Computed values

Nb-Al-Sn compound Nb$_{6}$AlSn (space group Pm-3, No. 200); r2SCAN meta-GGA; density of states within about 0.2 eV of the Fermi level 1.361 states/eV per atom